## cubic Rh3Pu [Pm-3m, #221], (111) plane strained biaxially by +2.4%
LDA results
density of states within about 0.2 eV of the Fermi energy: 4.455 states/eV per atom
mean magnitude of the group velocity on the Fermi surface: 0.909 10⁵ m/s